crystal, space group, case, method, V/N [Å³/atom]
Bi3As5, R3m, at 1 GPa, PBEsol, 26